First-principles data

PbZrO3 (lead zirconium oxide) in Pbam, substitutional lithium on the lead site (Li_Pb), at the 4g position with 4 O nearest neighbors at 2.50 Å on average by r2SCAN with HSE06 band edges (remark: the host's gap is unsure; the carriers probably lie mostly on the host's atoms; this method missed its lab check) → transition level ε(+/-) measured from the VBM 0.46 eV, transition level ε(+/-) measured down from the CBM 3.39 eV
uncovered (0001) face of cobalt, N atom (bonded to 3 Si, and to Co of the surface) of intact adsorbed trisilylamine, adsorbed at a surface density of 1.19 × 10¹⁴ per cm² by r2SCAN ΔSCF on r2SCAN+rVV10 geometries (remark: its lab check passed, but had no case like this; at best metastable, as a reacted form is lower) → BE(N 1s) relative to the Fermi edge with single-line experimental calibration 397.30 eV
alpha-quartz SiO2 in P3221, interstitial Li, charge +1, C2 symmetry, local vibrational mode: the only one, mostly of atoms other than the defect's Li, in a phonon gap by PBEsol at r2SCAN's lattice (remark: its lab check passed, but had no case like this) → harmonic frequency 964 cm^-1
amorphous SiO2 containing one OH for every six silicon atoms (simulated as Si36O75H6), one NO molecule, single-cell bottleneck, center-to-nearest-atom distance 2.35 Å in the pristine glass, closest approach 2.58 Å between N and O, evaluated at the transition state by r2SCAN+rVV10 (remark: the glass is a bond-switching model; the search can miss sites where the gas takes an electron or reacts) → highest harmonic frequency from the guest-only partial Hessian 1970 cm^-1, harmonic vibrational frequency of the guest's 2nd highest mode with the glass atoms frozen 240 cm^-1, 3rd highest harmonic frequency of the guest (host atoms fixed) 200 cm^-1, 4th highest guest harmonic frequency in the frozen-host approximation 130 cm^-1, 5th highest guest harmonic frequency in the frozen-host approximation 110 cm^-1
intermetallic AuAl2 in Fm-3m, vacancy-mediated yttrium diffusion, replacing aluminum, with an aluminum-site vacancy as its partner by optB86b-vdW on r2SCAN geometries (remark: not checked against measurements; activation energies built on it missed their lab check) → Em (3D) 1.04 eV, highest saddle-point energy for solute jumps, relative to the most stable solute–vacancy pair 0.03 eV
bare β-Si3N4 (0001) surface, Si atom (in Cl4Si2; bonded to 3 Cl and Si, and to N of the surface) of reacted Si2Cl6 (split into Cl4Si2 (on N and Si) and 2 × Cl (on Si)), adsorbed at a surface density of 0.67 × 10¹⁴ per cm² by r2SCAN on r2SCAN+rVV10 geometries (remark: the surface is metastable, as it has a lower form; other products may be lower) → ground-state Bader charge of Si 2.19 e, Bader charge of Si with the core hole (hole charge included) 1.37 e, increase in the adsorbate's Bader electron population with the core hole (an overestimate of the charge transfer) 0.51
amorphous In-Ga-Zn oxide (In:Ga:Zn = 1:3:6), 42 Zn atoms, defect-free, quenched sample 8 by LAK on r2SCAN geometries (remark: such values missed their lab check; a learned potential made the glass) → mean abs(C_Q) of Zn-67 over all sites 24.0 MHz, mean zinc-67 quadrupolar coupling magnitude C_Q for the 3 atoms with 3 oxygen nearest neighbours 54.5 MHz, mean zinc-67 quadrupolar coupling magnitude C_Q for the 36 atoms with 4 oxygen nearest neighbours 21.7 MHz, mean zinc-67 quadrupolar coupling magnitude C_Q for the 3 atoms with 5 oxygen nearest neighbours 21.2 MHz
antiparallel-stacked HfS2 bilayer (interlayer sliding, AbC AcB → AbC BaC), strain: +4% biaxial, stacking order: bottom → top, anions: uppercase by rev-vdW-DF2 (remark: not checked against measurements; this method probably binds layers somewhat too strongly) → interlayer binding energy Eb 16.37 meV Å⁻², sliding activation barrier Ea 12.93 meV per unit cell, area-normalised energy barrier to interlayer sliding 1.055 meV Å⁻²